Computed values

harmonic transition-state theory on RPBE//rev-vdW-DF2 predicts that the reaction Sc(MeCp)2* → Sc(cyclo[C(CH2)CHCHCHCH])(MeCp)* + H* on Al/Sc-terminated Al3Sc(111) has a 200 °C forward rate constant, log10(k/s⁻¹) of 2.1, a 300 °C forward rate constant, log10(k/s⁻¹) of 4.0, a 400 °C forward rate constant, log10(k/s⁻¹) of 5.4 and a log10 of the reverse reaction rate per site in s⁻¹ at unit coverages and 300 °C of 4.7.